GGA-PBEsol gives monoclinic YScGe2O7 [C2] (-1.6% equibiaxial strain in (001)) (remark: without LO-TO splitting) a top zone-centre optical mode of 897 cm⁻¹.

AM05 gives rhombohedral Pb3SiO6 [R-3] (remark: without LO-TO splitting) a top zone-centre optical mode of 643 cm⁻¹.

GGA-PBEsol predicts that monoclinic Ra2YBiO6 [C2/m] (remark: without LO-TO splitting) has a top zone-centre optical mode of 678 cm⁻¹.

PET-OMAD-S (machine-learned potential) gives rhombohedral SnGe3S2Se2 [R3m] (external pressure of 3 GPa) (remark: without LO-TO splitting) a top zone-centre optical mode of 250 cm⁻¹.

PET-OMat-S (machine-learned potential) gives monoclinic SrCuBiTe3 [P21/m] (remark: without LO-TO splitting) a top zone-centre optical mode of 158 cm⁻¹.

HSE gives hexagonal RuB [P-6m2] (+1.2% equibiaxial strain in (11-20)) (remark: without LO-TO splitting) a top zone-centre optical mode of 525 cm⁻¹.

PET-OMat-S (machine-learned potential) predicts that hexagonal Zr5C2N3 [P-6m2] (remark: without LO-TO splitting) has a top zone-centre optical mode of 552 cm⁻¹.

HSE gives tetragonal LaTiAu2Zn [I-4m2] (remark: without LO-TO splitting) a top zone-centre optical mode of 212 cm⁻¹.

r²SCAN predicts that tetragonal BaScGeF [P4/nmm] (+1% equibiaxial strain in (110)) (remark: without LO-TO splitting) has a top zone-centre optical mode of 255 cm⁻¹.

HSE predicts that hcp Cd [P63/mmc] (-2.25% uniaxial deformation along [11-20], cell otherwise fixed) (remark: without LO-TO splitting) has a top zone-centre optical mode of 108 cm⁻¹.

PET-OMAD-S (machine-learned potential) predicts that tetragonal MgIrZn [I4mm] (remark: without LO-TO splitting) has a top zone-centre optical mode of 309 cm⁻¹.

r²SCAN gives GaB2NAs2 [P3m1] (at 1.5 GPa) (remark: without LO-TO splitting) a top zone-centre optical mode of 909 cm⁻¹.

GGA-PBEsol predicts that Nb2Ga [I4/mmm] (remark: without LO-TO splitting) has a top zone-centre optical mode of 212 cm⁻¹.

GGA-PBEsol gives orthorhombic AlBNP [Pmm2] (-3% equibiaxial strain in (010)) (remark: without LO-TO splitting) a top zone-centre optical mode of 860 cm⁻¹.

MACE-MPA-0 (machine-learned potential) gives Li2Pb [Cmcm] (remark: without LO-TO splitting) a top zone-centre optical mode of 331 cm⁻¹.

GGA-PBEsol predicts that orthorhombic Pb3ZnS4 [Amm2] (remark: without LO-TO splitting) has a top zone-centre optical mode of 281 cm⁻¹.

PET-OMat-S (machine-learned potential) gives rhombohedral Nb2AlC [R3m] (remark: without LO-TO splitting) a top zone-centre optical mode of 630 cm⁻¹.

PET-OMAD-S (machine-learned potential) gives rhombohedral CaCd2Zn2S5 [R3m] (remark: without LO-TO splitting) a top zone-centre optical mode of 367 cm⁻¹.

PET-OMAD-S (machine-learned potential) gives rhombohedral BaSrPdGa [R3m] (external pressure of 4 GPa) (remark: without LO-TO splitting) a top zone-centre optical mode of 207 cm⁻¹.

SevenNet-l3i5 (machine-learned potential) predicts that SrMgO2 [P4/nmm] (remark: without LO-TO splitting) has a top zone-centre optical mode of 594 cm⁻¹.

PET-OMat-S (machine-learned potential) gives LaPd4Zn [Cmmm] (-4.5% biaxial strain in the (100) plane) (remark: without LO-TO splitting) a top zone-centre optical mode of 265 cm⁻¹.

PET-OMat-S (machine-learned potential) gives tetragonal In4GeS3 [I4/mmm] ([100] axis strained uniaxially by -1%) (remark: without LO-TO splitting) a top zone-centre optical mode of 195 cm⁻¹.

GGA-PBEsol predicts that rhombohedral Pt5Zn3 [R-3m] (remark: without LO-TO splitting) has a top zone-centre optical mode of 217 cm⁻¹.

r2SCAN+D3(BJ)-ATM predicts that rhombohedral KI2 [R-3m] (remark: without LO-TO splitting) has a top zone-centre optical mode of 158 cm⁻¹.

PET-OMat-S+D3(BJ) (machine-learned potential) predicts that rhombohedral Cd2Pb2SnS5 [R3m] (remark: without LO-TO splitting) has a top zone-centre optical mode of 270 cm⁻¹.

r2SCAN+D3(BJ) gives tetragonal Cu2VS4 [P-42m] (+1.6% equibiaxial strain in (001)) (remark: without LO-TO splitting) a top zone-centre optical mode of 466 cm⁻¹.

GGA-PBEsol gives orthorhombic Mo3RhAl4 [Cmmm] (remark: without LO-TO splitting) a top zone-centre optical mode of 396 cm⁻¹.

MACE-MPA-0 (machine-learned potential) gives tetragonal Sr2InO3H [I4mm] (remark: without LO-TO splitting) a top zone-centre optical mode of 921 cm⁻¹.

PET-OMat-S (machine-learned potential) gives trigonal Ga2Al4AsSb5 [P3m1] (remark: without LO-TO splitting) a top zone-centre optical mode of 343 cm⁻¹.

HSE predicts that cubic ZrPd3B [Pm-3m] (remark: without LO-TO splitting) has a top zone-centre optical mode of 481 cm⁻¹.

GGA-PBEsol predicts that rhombohedral Cd2Zn5S4Se3 [R3m] (remark: without LO-TO splitting) has a top zone-centre optical mode of 326 cm⁻¹.

GGA-PBEsol predicts that tetragonal RbMgP [P4/nmm] (remark: without LO-TO splitting) has a top zone-centre optical mode of 333 cm⁻¹.